Relaxed structures from a DFT study of an As vacancy near the interface of pseudomorphic Al0.25Ga0.75As on GaAs(001)

They can include metastable forms and reference structures, such as a clean host or a free molecule. Learned potentials proposed many of the starting structures, and made any amorphous part.

A periodic cell (Al12As95Ga84, charge +3), relaxed in r2SCAN:
191
Lattice="11.3359 0 0 0 11.3359 0 0 0 34.0223" pbc="T T T"
As 1.444 1.411 0.708
As 7.115 1.414 0.716
As 4.298 4.243 0.723
As 9.945 4.25 0.708
As 1.442 7.085 0.714
As 7.114 7.076 0.712
As 4.278 9.918 0.707
As 9.953 9.915 0.721
Ga 2.868 0.002 2.131
Ga 8.538 0.004 2.14
Ga 0.026 2.829 2.129
Ga 2.863 5.659 2.123
Ga 8.536 5.666 2.139
Ga 5.701 8.504 2.125
Ga 5.725 2.834 2.16
Ga 0.033 8.499 2.151
As 4.285 1.417 3.548
As 1.441 4.249 3.537
As 4.286 7.074 3.529
As 7.119 9.916 3.541
As 9.958 1.423 3.56
As 7.173 4.235 3.59
As 9.956 7.069 3.562
As 1.443 9.94 3.559
Ga 2.829 2.809 4.947
Ga 5.727 5.677 4.939
Ga 2.883 8.514 4.93
Ga 0.027 0.027 4.999
Ga 5.713 0.004 4.955
Ga 0.006 5.615 4.98
Ga 8.535 8.499 4.957
Ga 8.624 2.841 5.058
As 4.298 4.21 6.338
As 1.402 7.108 6.348
As 1.451 1.442 6.428
As 7.12 1.426 6.38
As 7.137 7.066 6.375
As 4.301 9.9 6.352
As 9.942 9.921 6.377
As 10.111 4.194 6.549
Ga 3.108 5.913 7.529
Ga 8.551 0.03 7.788
Ga 5.688 2.806 7.813
Ga 8.537 5.614 7.778
Ga 0.03 8.539 7.811
Ga 5.735 8.518 7.772
Ga 2.887 11.315 7.75
Ga 0.368 2.899 8.155
As 4.196 1.443 9.186
As 9.972 1.447 9.211
As 7.082 4.252 9.201
As 4.288 7.123 9.226
As 9.895 7.109 9.171
As 1.418 9.964 9.2
As 7.09 9.966 9.197
Ga 2.448 2.894 10.247
Ga 5.622 0.025 10.613
Ga 8.481 2.804 10.593
Ga 5.623 5.611 10.636
Ga 2.807 8.539 10.595
Ga 8.445 8.51 10.632
Ga 11.286 11.322 10.657
Ga 11.091 5.869 10.844
As 4.048 4.184 11.848
As 1.385 1.444 11.978
As 7.05 1.42 12.018
As 1.43 7.104 12.04
As 7.034 7.068 12.021
As 4.231 9.921 12.023
As 9.871 9.901 12.043
As 9.864 4.207 12.061
Ga 5.543 2.836 13.346
Ga 2.807 0.025 13.411
Ga 2.823 5.617 13.421
Ga 5.635 8.496 13.45
Ga 8.458 0 13.453
Ga 11.332 2.809 13.458
Ga 8.439 5.673 13.468
Ga 11.29 8.509 13.47
As 4.211 1.423 14.84
As 6.99 4.229 14.806
As 4.211 7.068 14.835
As 1.393 9.936 14.838
As 9.882 1.415 14.852
As 1.388 4.25 14.857
As 9.883 7.075 14.864
As 7.049 9.914 14.858
Ga 5.632 0.003 16.267
Ga 11.302 0 16.276
Ga 2.803 2.833 16.28
Ga 8.441 2.833 16.251
Ga 5.63 5.662 16.268
Ga 11.305 5.661 16.283
Ga 2.8 8.497 16.262
Ga 8.469 8.501 16.285
As 1.387 1.411 17.684
As 7.05 1.414 17.68
As 4.224 4.248 17.687
As 9.873 4.244 17.669
As 1.387 7.084 17.681
As 7.051 7.074 17.68
As 4.22 9.915 17.674
As 9.894 9.917 17.687
Ga 8.476 0.001 19.109
Ga 5.643 2.833 19.114
Ga 11.3 2.831 19.103
Ga 2.808 5.668 19.111
Ga 8.473 5.665 19.11
Ga 5.64 8.5 19.105
Ga 11.312 8.501 19.115
Ga 2.809 11.331 19.11
As 4.227 1.413 20.522
As 9.894 1.416 20.523
As 1.392 4.244 20.516
As 7.067 4.244 20.525
As 4.227 7.085 20.522
As 9.895 7.082 20.521
As 1.4 9.912 20.525
As 7.066 9.911 20.518
Al 11.32 -0.001 21.946
Al 5.651 5.668 21.946
Al 11.319 5.666 21.945
Al 5.653 11.334 21.945
Ga 2.814 2.832 21.955
Ga 8.486 2.833 21.962
Ga 2.819 8.5 21.961
Ga 8.485 8.501 21.957
As 1.403 1.41 23.363
As 7.071 1.408 23.364
As 4.242 4.249 23.36
As 9.912 4.25 23.364
As 1.403 7.076 23.363
As 7.072 7.077 23.363
As 4.245 9.918 23.363
As 9.911 9.917 23.362
Ga 5.661 2.832 24.795
Ga 11.33 2.832 24.797
Ga 2.828 5.665 24.795
Ga 8.496 5.667 24.797
Ga 5.662 8.5 24.796
Ga 11.33 8.5 24.796
Ga 2.829 11.334 24.796
Ga 8.496 11.334 24.796
As 4.249 1.414 26.208
As 9.917 1.414 26.208
As 1.419 4.244 26.208
As 7.087 4.244 26.208
As 4.249 7.081 26.207
As 9.917 7.082 26.208
As 1.419 9.912 26.208
As 7.087 9.912 26.208
Ga 2.838 2.832 27.644
Ga 8.508 2.832 27.646
Al 0.005 5.666 27.632
Al 5.673 5.667 27.632
Ga 2.84 8.5 27.644
Ga 8.506 8.5 27.645
Al 0.005 11.334 27.633
Al 5.673 11.334 27.632
As 7.093 1.408 29.049
As 4.264 4.249 29.048
As 1.425 7.076 29.049
As 7.092 7.077 29.05
As 4.265 9.916 29.05
As 9.932 9.917 29.049
As 1.425 1.41 29.05
As 9.935 4.248 29.052
Ga 0.018 2.832 30.486
Ga 5.682 2.832 30.478
Ga 2.849 5.666 30.481
Ga 8.517 5.666 30.48
Ga 0.014 8.499 30.479
Ga 5.684 8.5 30.483
Ga 2.849 11.333 30.48
Ga 8.517 11.333 30.482
As 4.272 1.413 31.892
As 9.938 1.412 31.896
As 1.443 4.246 31.901
As 7.105 4.245 31.891
As 4.27 7.08 31.895
As 9.937 7.083 31.893
As 1.437 9.913 31.891
As 7.107 9.913 31.898
Al 5.694 0.002 33.318
Ga 2.869 2.831 33.329
Ga 8.524 2.833 33.321
Al 0.023 5.669 33.317
Al 5.694 5.665 33.316
Ga 2.856 8.5 33.321
Ga 8.53 8.501 33.328
Al 0.024 11.33 33.317

A periodic cell (Al12As95Ga84, charge +2, net moment 1 μB), relaxed in r2SCAN:
191
Lattice="11.3359 0 0 0 11.3359 0 0 0 34.0223" pbc="T T T"
As 1.442 1.411 0.709
As 7.114 1.413 0.717
As 4.297 4.244 0.723
As 9.944 4.25 0.708
As 1.44 7.084 0.714
As 7.112 7.077 0.712
As 4.277 9.919 0.708
As 9.952 9.916 0.721
Ga 2.867 0.003 2.127
Ga 8.537 0.004 2.137
Ga 0.025 2.83 2.125
Ga 2.862 5.66 2.119
Ga 8.535 5.667 2.134
Ga 0.033 8.5 2.146
Ga 5.701 8.505 2.12
Ga 5.724 2.835 2.156
As 4.284 1.417 3.55
As 1.44 4.249 3.537
As 4.286 7.074 3.529
As 7.119 9.917 3.542
As 9.956 1.422 3.561
As 7.172 4.236 3.59
As 9.955 7.07 3.562
As 1.442 9.94 3.56
Ga 2.827 2.81 4.945
Ga 5.727 5.678 4.935
Ga 2.884 8.514 4.927
Ga 0.028 0.028 4.995
Ga 5.713 0.005 4.953
Ga 0.005 5.617 4.976
Ga 8.535 8.5 4.955
Ga 8.623 2.841 5.054
As 4.298 4.211 6.338
As 1.401 7.108 6.348
As 1.449 1.442 6.43
As 7.119 1.426 6.381
As 7.136 7.067 6.375
As 4.301 9.9 6.354
As 9.942 9.922 6.378
As 10.109 4.197 6.547
Ga 3.107 5.914 7.528
Ga 2.886 11.317 7.748
Ga 8.55 0.03 7.788
Ga 5.688 2.808 7.811
Ga 8.537 5.615 7.777
Ga 0.031 8.541 7.81
Ga 5.734 8.517 7.77
Ga 0.363 2.902 8.152
As 4.197 1.443 9.187
As 9.971 1.447 9.213
As 7.082 4.253 9.203
As 4.288 7.123 9.227
As 9.898 7.107 9.172
As 1.419 9.965 9.201
As 7.091 9.965 9.198
Ga 2.452 2.893 10.255
Ga 5.623 0.025 10.615
Ga 8.481 2.806 10.593
Ga 5.624 5.612 10.634
Ga 2.806 8.539 10.594
Ga 8.448 8.51 10.634
Ga 11.286 11.323 10.655
Ga 11.097 5.864 10.84
As 4.051 4.184 11.852
As 1.386 1.442 11.982
As 7.051 1.421 12.02
As 1.43 7.103 12.041
As 7.035 7.067 12.022
As 4.231 9.921 12.024
As 9.873 9.902 12.044
As 9.866 4.209 12.062
Ga 5.546 2.835 13.349
Ga 2.809 0.024 13.414
Ga 2.824 5.618 13.422
Ga 8.459 0.001 13.454
Ga 11.333 2.809 13.46
Ga 8.44 5.674 13.47
Ga 5.636 8.496 13.451
Ga 11.29 8.509 13.471
As 4.213 1.423 14.843
As 6.992 4.229 14.81
As 4.213 7.068 14.839
As 1.394 9.935 14.841
As 9.883 1.415 14.856
As 1.39 4.25 14.86
As 9.884 7.075 14.867
As 7.051 9.914 14.861
Ga 5.634 0.003 16.269
Ga 11.303 -0.001 16.277
Ga 2.804 2.832 16.281
Ga 8.442 2.833 16.253
Ga 5.631 5.663 16.269
Ga 11.307 5.66 16.284
Ga 2.802 8.497 16.263
Ga 8.47 8.502 16.287
As 1.389 1.411 17.688
As 7.051 1.413 17.684
As 4.225 4.248 17.69
As 9.874 4.244 17.673
As 1.388 7.083 17.685
As 7.052 7.074 17.684
As 4.221 9.915 17.677
As 9.896 9.917 17.691
Ga 8.477 0.001 19.11
Ga 5.643 2.833 19.114
Ga 11.301 2.831 19.104
Ga 2.809 5.668 19.111
Ga 8.475 5.664 19.111
Ga 5.641 8.5 19.106
Ga 11.313 8.5 19.115
Ga 2.809 11.33 19.11
As 4.228 1.413 20.525
As 9.895 1.415 20.527
As 1.393 4.244 20.519
As 7.068 4.244 20.528
As 4.228 7.084 20.526
As 9.896 7.081 20.524
As 1.401 9.912 20.529
As 7.066 9.912 20.522
Al 5.652 5.667 21.945
Al 11.319 5.666 21.945
Al 5.653 11.333 21.945
Al 11.32 11.335 21.946
Ga 2.815 2.832 21.954
Ga 8.486 2.833 21.962
Ga 2.819 8.5 21.961
Ga 8.486 8.5 21.957
As 1.403 1.409 23.366
As 7.071 1.408 23.366
As 4.242 4.249 23.363
As 9.913 4.25 23.367
As 1.402 7.076 23.366
As 7.071 7.077 23.366
As 4.245 9.918 23.366
As 9.912 9.918 23.365
Ga 5.661 2.832 24.794
Ga 11.33 2.832 24.795
Ga 2.828 5.665 24.794
Ga 8.496 5.666 24.795
Ga 5.662 8.5 24.795
Ga 11.33 8.5 24.795
Ga 2.828 11.334 24.794
Ga 8.496 11.334 24.795
As 4.248 1.414 26.21
As 9.917 1.414 26.21
As 1.418 4.244 26.21
As 7.086 4.244 26.21
As 4.248 7.081 26.209
As 9.916 7.082 26.211
As 1.418 9.913 26.21
As 7.086 9.912 26.21
Ga 2.838 2.832 27.642
Ga 8.507 2.832 27.643
Al 0.004 5.666 27.631
Al 5.672 5.667 27.63
Ga 2.839 8.5 27.642
Ga 8.506 8.5 27.642
Al 0.004 11.335 27.631
Al 5.672 11.334 27.63
As 4.263 4.25 29.05
As 1.423 1.41 29.052
As 7.091 1.408 29.051
As 9.934 4.249 29.053
As 1.423 7.076 29.051
As 7.091 7.077 29.051
As 4.265 9.917 29.051
As 9.931 9.918 29.05
Ga 0.017 2.832 30.482
Ga 5.681 2.832 30.475
Ga 2.848 5.666 30.478
Ga 8.516 5.666 30.477
Ga 0.013 8.5 30.475
Ga 5.683 8.501 30.48
Ga 2.848 11.334 30.477
Ga 8.516 11.334 30.478
As 4.271 1.413 31.894
As 9.937 1.412 31.897
As 1.442 4.247 31.902
As 7.103 4.246 31.892
As 4.269 7.081 31.897
As 9.936 7.083 31.895
As 1.435 9.913 31.892
As 7.106 9.914 31.899
Al 5.693 0.002 33.314
Ga 2.867 2.831 33.325
Ga 8.523 2.833 33.317
Al 0.022 5.67 33.313
Al 5.693 5.665 33.313
Ga 2.855 8.501 33.317
Ga 8.528 8.502 33.324
Al 0.023 11.331 33.313

A periodic cell (Al12As95Ga84, charge +2, net moment 1 μB), relaxed in r2SCAN:
191
Lattice="11.3359 0 0 0 11.3359 0 0 0 34.0223" pbc="T T T"
As 1.414 1.411 0.702
As 7.082 1.416 0.706
As 4.257 4.255 0.702
As 9.916 4.252 0.702
As 1.417 7.088 0.702
As 7.084 7.083 0.706
As 4.253 9.922 0.706
As 9.921 9.92 0.706
Ga 2.835 0.003 2.12
Ga 5.665 2.833 2.12
Ga 11.324 2.823 2.111
Ga 2.845 5.68 2.111
Ga 8.505 5.67 2.119
Ga 5.673 8.507 2.12
Ga 11.334 8.499 2.12
Ga 8.496 11.331 2.119
As 4.251 1.417 3.544
As 9.912 1.41 3.544
As 1.416 4.252 3.508
As 7.084 4.252 3.541
As 4.258 7.091 3.544
As 9.919 7.085 3.544
As 1.416 9.92 3.541
As 7.084 9.92 3.546
Ga 2.818 2.85 4.921
Ga 0.015 5.653 4.922
Ga 5.668 0 4.959
Ga 8.479 2.813 4.953
Ga 5.691 5.689 4.954
Ga 2.855 8.525 4.953
Ga 8.501 8.502 4.958
Ga 11.314 11.314 4.954
As 1.448 1.403 6.361
As 7.067 1.417 6.393
As 4.266 4.22 6.361
As 9.904 4.282 6.361
As 1.385 7.101 6.361
As 7.103 7.087 6.393
As 4.252 9.937 6.393
As 9.918 9.901 6.393
Ga 11.11 2.609 7.595
Ga 3.061 5.895 7.592
Ga 2.851 0.016 7.837
Ga 5.652 2.817 7.837
Ga 8.517 5.686 7.837
Ga 5.694 8.529 7.787
Ga 11.318 8.487 7.837
Ga 8.475 11.31 7.787
As 7.085 4.251 9.211
As 1.416 9.919 9.211
As 7.084 9.919 9.238
As 9.887 1.386 9.252
As 4.116 1.552 9.258
As 10.053 6.95 9.258
As 4.282 7.117 9.252
Ga 2.526 3.143 10.54
Ga 0.307 5.36 10.539
Ga 5.609 0.059 10.623
Ga 8.56 8.444 10.623
Ga 8.496 2.861 10.654
Ga 5.673 5.642 10.654
Ga 2.807 8.508 10.654
Ga 0.026 11.331 10.654
As 7.075 1.42 12.032
As 1.412 1.471 12.014
As 9.972 4.247 12.015
As 4.197 4.256 12.015
As 1.42 7.031 12.015
As 7.093 7.083 12.032
As 4.248 9.928 12.032
As 9.921 9.911 12.032
Ga 2.834 0.028 13.434
Ga 5.64 2.833 13.434
Ga 8.529 5.669 13.434
Ga 11.334 8.475 13.434
Ga 11.314 2.812 13.475
Ga 2.855 5.69 13.476
Ga 5.673 8.508 13.453
Ga 8.495 11.33 13.454
As 7.085 4.251 14.834
As 1.417 9.919 14.834
As 4.244 1.424 14.865
As 9.904 1.404 14.878
As 1.417 4.251 14.86
As 4.264 7.1 14.879
As 9.924 7.08 14.865
As 7.085 9.919 14.868
Ga 5.664 0.004 16.285
Ga 2.827 2.842 16.29
Ga 8.488 2.835 16.284
Ga 0.006 5.662 16.286
Ga 5.681 5.668 16.28
Ga 2.833 8.517 16.284
Ga 8.504 8.499 16.288
Ga 0 11.322 16.28
As 1.413 1.41 17.691
As 7.078 1.418 17.698
As 4.258 4.255 17.692
As 9.915 4.251 17.692
As 1.417 7.089 17.691
As 7.088 7.082 17.698
As 4.25 9.926 17.699
As 9.922 9.916 17.698
Ga 2.832 0.003 19.124
Ga 8.502 0.001 19.119
Ga 5.665 2.836 19.124
Ga 11.332 2.831 19.115
Ga 2.836 5.671 19.115
Ga 8.504 5.667 19.124
Ga 0.001 8.499 19.124
Ga 5.667 8.502 19.118
As 4.246 1.422 20.537
As 9.915 1.419 20.533
As 1.419 4.249 20.527
As 7.087 4.249 20.535
As 4.248 7.088 20.533
As 9.918 7.086 20.537
As 1.419 9.917 20.535
As 7.087 9.917 20.532
Al -0.001 0 21.953
Al 5.668 0 21.952
Ga 2.831 2.837 21.966
Ga 8.501 2.834 21.967
Al 0.002 5.666 21.952
Al 5.667 5.669 21.953
Ga 2.834 8.502 21.967
Ga 8.501 8.503 21.966
As 1.412 1.415 23.371
As 7.081 1.413 23.372
As 4.253 4.256 23.371
As 9.923 4.254 23.371
As 1.414 7.081 23.371
As 7.081 7.082 23.371
As 4.255 9.923 23.371
As 9.922 9.923 23.371
Ga 2.833 0.001 24.799
Ga 8.501 0 24.799
Ga -0.001 2.834 24.8
Ga 5.667 2.835 24.798
Ga 2.834 5.669 24.8
Ga 8.502 5.668 24.799
Ga 0 8.502 24.799
Ga 5.668 8.502 24.799
As 4.248 1.419 26.213
As 9.916 1.419 26.214
As 1.418 4.25 26.213
As 7.086 4.25 26.213
As 4.249 7.087 26.213
As 9.917 7.087 26.213
As 1.418 9.918 26.213
As 7.086 9.918 26.213
Al -0.001 0 27.631
Al 5.667 0.001 27.63
Ga 2.833 2.835 27.642
Ga 8.501 2.834 27.643
Al 0 5.668 27.63
Al 5.668 5.669 27.631
Ga 2.834 8.503 27.643
Ga 8.502 8.502 27.642
As 4.254 4.255 29.05
As 1.413 7.081 29.05
As 1.413 1.415 29.05
As 7.081 1.413 29.05
As 9.923 4.255 29.05
As 7.082 7.082 29.05
As 4.254 9.923 29.05
As 9.922 9.922 29.05
Ga 2.833 0.002 30.472
Ga 8.501 0 30.473
Ga -0.001 2.834 30.474
Ga 5.666 2.834 30.472
Ga 2.834 5.669 30.474
Ga 8.503 5.668 30.472
Ga 0 8.501 30.472
Ga 5.668 8.503 30.473
As 4.249 1.419 31.892
As 9.917 1.417 31.892
As 1.417 4.251 31.892
As 7.085 4.25 31.888
As 4.251 7.087 31.892
As 9.918 7.085 31.892
As 1.417 9.918 31.888
As 7.085 9.918 31.893
Al 5.667 0.001 33.305
Ga 2.833 2.835 33.311
Ga 8.498 2.833 33.308
Al 0 5.668 33.306
Al 5.671 5.67 33.302
Ga 2.835 8.506 33.308
Ga 8.503 8.501 33.311
Al 11.335 11.333 33.302

A periodic cell (Al12As95Ga84, charge +1), relaxed in r2SCAN:
191
Lattice="11.3359 0 0 0 11.3359 0 0 0 34.0223" pbc="T T T"
As 1.39 1.414 0.713
As 7.054 1.421 0.71
As 4.23 4.255 0.708
As 9.877 4.263 0.722
As 1.388 7.087 0.708
As 7.052 7.085 0.716
As 4.223 9.925 0.72
As 9.897 9.922 0.707
Ga 2.801 0.002 2.14
Ga 5.635 2.835 2.128
Ga 11.308 2.843 2.113
Ga 2.809 5.673 2.119
Ga 5.633 8.498 2.131
Ga 11.303 8.499 2.122
Ga 8.469 11.333 2.114
Ga 8.446 5.667 2.151
As 9.885 1.427 3.528
As 1.393 4.254 3.537
As 9.887 7.084 3.549
As 7.05 9.922 3.541
As 4.217 1.43 3.56
As 6.997 4.267 3.59
As 4.215 7.079 3.56
As 1.391 9.899 3.56
Ga 8.443 2.823 4.93
Ga 0.007 5.693 4.943
Ga 8.457 8.497 4.949
Ga 11.285 11.324 4.925
Ga 5.635 0.002 4.953
Ga 2.83 2.885 4.971
Ga 5.548 5.66 5.05
Ga 2.806 8.474 4.991
As 1.433 1.395 6.348
As 9.872 4.291 6.338
As 7.034 1.436 6.376
As 1.386 7.059 6.431
As 7.05 7.077 6.381
As 4.227 9.916 6.378
As 9.868 9.937 6.354
As 4.062 4.304 6.545
Ga 11.065 2.591 7.53
Ga 11.285 8.52 7.746
Ga 5.632 2.887 7.775
Ga 8.481 5.693 7.811
Ga 5.618 8.471 7.787
Ga 2.803 11.298 7.809
Ga 8.436 11.321 7.769
Ga 2.47 5.594 8.151
As 4.269 1.398 9.173
As 9.883 1.381 9.228
As 7.086 4.249 9.204
As 4.198 7.053 9.214
As 9.972 7.06 9.188
As 1.414 9.874 9.203
As 7.077 9.875 9.198
Ga 0.374 5.608 10.264
Ga 8.544 2.889 10.635
Ga 5.687 5.695 10.594
Ga 8.545 8.478 10.618
Ga 0.027 11.301 10.596
Ga 5.72 11.329 10.637
Ga 2.882 8.513 10.655
Ga 3.066 2.645 10.837
As 10.114 4.318 11.858
As 1.404 1.401 12.042
As 7.133 1.435 12.025
As 1.447 7.06 11.985
As 7.116 7.082 12.022
As 4.295 9.937 12.046
As 9.937 9.919 12.026
As 4.302 4.293 12.063
Ga 0.008 2.884 13.425
Ga 8.62 5.669 13.354
Ga 0.023 8.48 13.418
Ga 8.532 0.007 13.454
Ga 5.728 2.827 13.474
Ga 2.836 5.693 13.464
Ga 5.709 8.502 13.457
Ga 2.88 11.329 13.474
As 9.954 1.436 14.843
As 7.175 4.272 14.814
As 9.954 7.082 14.847
As 1.44 9.903 14.844
As 4.283 1.429 14.871
As 1.443 4.253 14.864
As 4.284 7.09 14.86
As 7.118 9.924 14.864
Ga 0.031 0.005 16.263
Ga 5.698 0.001 16.288
Ga 2.861 2.844 16.292
Ga 8.536 2.84 16.276
Ga 0.027 5.671 16.281
Ga 5.725 5.671 16.254
Ga 2.865 8.504 16.285
Ga 8.534 8.501 16.278
As 1.441 1.416 17.689
As 7.113 1.425 17.689
As 4.297 4.263 17.678
As 9.946 4.258 17.694
As 1.44 7.089 17.692
As 7.114 7.087 17.69
As 4.276 9.925 17.696
As 9.95 9.928 17.682
Ga 2.855 0.004 19.118
Ga 8.527 0.003 19.11
Ga 0.022 2.835 19.113
Ga 5.693 2.839 19.114
Ga 2.867 5.673 19.106
Ga 8.525 5.671 19.117
Ga 0.023 8.509 19.113
Ga 5.691 8.503 19.113
As 4.268 1.426 20.529
As 9.935 1.424 20.53
As 1.444 4.254 20.523
As 7.106 4.255 20.533
As 4.269 7.093 20.532
As 9.936 7.095 20.53
As 1.437 9.922 20.533
As 7.107 9.922 20.527
Al 0.013 0.003 21.948
Al 5.683 0.003 21.944
Al 0.018 5.671 21.941
Al 5.682 5.671 21.948
Ga 2.849 2.838 21.96
Ga 8.516 2.836 21.961
Ga 2.848 8.505 21.961
Ga 8.516 8.506 21.96
As 1.423 1.418 23.369
As 7.09 1.417 23.369
As 4.265 4.261 23.37
As 9.935 4.262 23.367
As 1.422 7.085 23.369
As 7.09 7.086 23.37
As 4.266 9.929 23.369
As 9.932 9.929 23.37
Ga 2.839 0.003 24.792
Ga 8.506 0.003 24.793
Ga 0.005 2.837 24.791
Ga 5.673 2.836 24.793
Ga 2.839 5.671 24.793
Ga 8.508 5.671 24.791
Ga 0.005 8.504 24.792
Ga 5.673 8.505 24.793
As 4.25 1.424 26.214
As 9.918 1.424 26.212
As 1.419 4.255 26.213
As 7.087 4.255 26.213
As 4.25 7.091 26.213
As 9.918 7.091 26.213
As 1.419 9.922 26.213
As 7.087 9.923 26.213
Al 5.664 0.002 27.626
Al 11.331 0.002 27.625
Ga 2.829 2.837 27.637
Ga 8.498 2.836 27.637
Al 5.662 5.67 27.627
Al 11.332 5.67 27.626
Ga 2.829 8.504 27.637
Ga 8.497 8.505 27.637
As 1.403 1.418 29.052
As 7.072 1.417 29.052
As 4.244 4.26 29.055
As 9.915 4.259 29.051
As 1.403 7.085 29.053
As 7.071 7.086 29.051
As 4.246 9.927 29.051
As 9.913 9.928 29.052
Ga 2.821 0.002 30.468
Ga 8.487 0.002 30.473
Ga 5.654 2.835 30.47
Ga 11.322 2.836 30.471
Ga 2.817 5.67 30.476
Ga 8.488 5.67 30.468
Ga 5.654 8.504 30.471
Ga 11.321 8.504 30.47
As 4.232 1.42 31.895
As 9.9 1.423 31.897
As 1.395 4.254 31.903
As 7.068 4.255 31.892
As 4.232 7.091 31.897
As 9.898 7.09 31.894
As 1.4 9.923 31.892
As 7.066 9.922 31.899
Al 5.642 0 33.31
Al 11.315 0.001 33.304
Ga 2.813 2.833 33.313
Ga 8.478 2.837 33.312
Al 5.647 5.669 33.304
Al 11.304 5.67 33.313
Ga 2.811 8.508 33.312
Ga 8.477 8.5 33.313

A periodic cell (Al12As95Ga84, charge -1), relaxed in r2SCAN:
191
Lattice="11.3359 0 0 0 11.3359 0 0 0 34.0223" pbc="T T T"
As 1.411 1.422 0.732
As 7.084 1.42 0.739
As 1.416 7.075 0.732
As 7.079 7.078 0.739
As 4.247 9.928 0.74
As 9.929 9.917 0.74
As 4.275 4.246 0.75
As 9.901 4.265 0.751
Ga 2.831 0.017 2.172
Ga 8.51 0.007 2.161
Ga 5.701 2.84 2.205
Ga 0.004 2.851 2.163
Ga 2.83 5.653 2.164
Ga 8.468 5.664 2.205
Ga 0.003 8.487 2.172
Ga 5.66 8.496 2.162
As 4.246 1.442 3.592
As 9.92 1.44 3.572
As 1.416 4.252 3.591
As 4.25 7.062 3.573
As 9.925 7.06 3.593
As 1.416 9.92 3.574
As 7.084 9.92 3.557
As 7.084 4.252 3.684
Ga 5.68 0.015 4.977
Ga 11.33 0.019 4.981
Ga 2.839 8.484 4.98
Ga 8.489 8.488 4.976
Ga 2.837 2.859 5.051
Ga 8.602 2.86 5.099
Ga 5.568 5.643 5.1
Ga 11.332 5.644 5.053
As 1.435 1.388 6.41
As 7.062 1.459 6.4
As 7.108 7.044 6.4
As 1.399 7.115 6.41
As 4.294 9.877 6.359
As 9.875 9.962 6.359
As 10.125 4.167 6.598
As 4.045 4.336 6.597
Ga 8.478 0.028 7.797
Ga 5.609 2.875 7.803
Ga 8.56 5.627 7.803
Ga 5.692 8.475 7.797
Ga 11.298 8.56 7.751
Ga 2.871 11.278 7.751
Ga 0.394 2.749 8.222
Ga 2.441 5.754 8.219
As 4.216 1.404 9.172
As 9.922 1.385 9.218
As 7.085 4.251 9.207
As 4.247 7.117 9.218
As 9.954 7.099 9.172
As 1.417 9.919 9.2
As 7.085 9.919 9.198
Ga 2.386 2.755 10.191
Ga 0.447 5.747 10.189
Ga 5.676 0.036 10.609
Ga 8.568 2.873 10.607
Ga 5.602 5.629 10.606
Ga 8.493 8.467 10.609
Ga 2.88 8.557 10.635
Ga 11.289 11.281 10.635
As 4.038 4.153 11.806
As 10.131 4.35 11.806
As 1.384 1.387 11.998
As 7.101 1.459 11.999
As 7.068 7.043 11.999
As 1.449 7.114 11.997
As 9.878 9.88 12.043
As 4.291 9.959 12.043
Ga 5.569 2.856 13.307
Ga 8.6 5.646 13.307
Ga 2.842 0.021 13.42
Ga 8.484 0.015 13.426
Ga 11.324 2.865 13.353
Ga 2.845 5.638 13.353
Ga 5.685 8.486 13.426
Ga 11.327 8.481 13.419
As 7.085 4.25 14.72
As 4.248 1.44 14.833
As 9.922 1.442 14.811
As 1.417 4.25 14.814
As 4.246 7.061 14.811
As 9.92 7.063 14.833
As 1.417 9.918 14.824
As 7.085 9.918 14.846
Ga 0.001 0.013 16.228
Ga 5.661 0.007 16.243
Ga 2.827 2.85 16.244
Ga 8.468 2.839 16.201
Ga 0.006 5.652 16.24
Ga 5.701 5.663 16.197
Ga 2.833 8.488 16.232
Ga 8.508 8.495 16.247
As 9.9 4.245 17.649
As 4.273 4.261 17.649
As 1.415 1.42 17.666
As 7.081 1.421 17.662
As 1.415 7.078 17.666
As 7.084 7.077 17.662
As 4.245 9.916 17.66
As 9.927 9.925 17.66
Ga 8.503 0.002 19.077
Ga 5.667 2.837 19.081
Ga 11.322 2.833 19.075
Ga 2.847 5.669 19.075
Ga 8.502 5.665 19.081
Ga 0.003 8.504 19.082
Ga 5.666 8.5 19.077
Ga 2.83 11.334 19.081
As 4.248 1.418 20.51
As 9.915 1.417 20.515
As 1.418 4.25 20.5
As 7.086 4.25 20.515
As 4.251 7.088 20.515
As 9.917 7.087 20.51
As 1.418 9.917 20.516
As 7.086 9.917 20.507
Al 5.668 0 21.925
Al 11.335 0 21.93
Ga 2.83 2.834 21.934
Ga 8.5 2.834 21.941
Al 0.003 5.668 21.922
Al 5.668 5.668 21.93
Ga 2.834 8.502 21.941
Ga 8.501 8.502 21.936
As 1.412 1.413 23.36
As 7.079 1.412 23.36
As 4.253 4.254 23.358
As 9.925 4.257 23.357
As 1.412 7.08 23.36
As 7.081 7.082 23.36
As 4.256 9.924 23.36
As 9.922 9.922 23.36
Ga 2.834 0.001 24.786
Ga 8.501 0 24.786
Ga 0 2.835 24.785
Ga 5.666 2.834 24.785
Ga 2.833 5.667 24.785
Ga 8.503 5.668 24.785
Ga -0.001 8.501 24.786
Ga 5.668 8.502 24.786
As 4.249 1.419 26.213
As 9.918 1.419 26.212
As 1.418 4.25 26.213
As 7.086 4.25 26.212
As 4.249 7.086 26.212
As 9.917 7.086 26.213
As 1.418 9.918 26.212
As 7.086 9.918 26.213
Al -0.001 0.001 27.631
Al 5.668 0 27.632
Ga 2.833 2.835 27.645
Ga 8.503 2.834 27.644
Al 0 5.668 27.632
Al 5.667 5.668 27.632
Ga 2.834 8.502 27.644
Ga 8.501 8.502 27.644
As 1.413 1.413 29.061
As 7.081 1.413 29.06
As 4.253 4.257 29.062
As 9.925 4.255 29.062
As 1.412 7.081 29.061
As 7.08 7.082 29.06
As 4.256 9.923 29.06
As 9.922 9.925 29.06
Ga 2.835 0 30.489
Ga 8.501 0.001 30.492
Ga 0.003 2.834 30.495
Ga 5.668 2.835 30.489
Ga 2.83 5.669 30.494
Ga 8.501 5.668 30.489
Ga 5.668 8.502 30.492
Ga 11.335 8.503 30.489
As 4.252 1.417 31.911
As 9.918 1.418 31.915
As 1.418 4.25 31.923
As 7.085 4.25 31.91
As 4.25 7.087 31.915
As 9.916 7.087 31.911
As 1.417 9.918 31.91
As 7.086 9.918 31.918
Al 0.002 -0.001 33.336
Al 5.667 0.003 33.34
Ga 8.502 2.838 33.347
Al 5.667 5.666 33.337
Al 11.324 5.668 33.342
Ga 2.831 8.504 33.346
Ga 2.846 2.835 33.352
Ga 8.503 8.5 33.351
